Calculated properties

crystal & space group & method & remark & formation energy referenced to the Cmcm phases of Hf$_{3}$N$_{2}$O$_{3}$ and Ge$_{3}$N$_{2}$O$_{3}$ [meV atom⁻¹] \\
\hline
HfGe$_{5}$N$_{4}$O$_{6}$ & Cm & DFT-PBEsol & doubtful: the cell and its end members may not have kept one structure & 64.61 \\
Hf$_{3}$Ge$_{3}$N$_{4}$O$_{6}$ & Amm2 & DFT-PBEsol & doubtful: the cell and its end members may not have kept one structure & 103.8 \\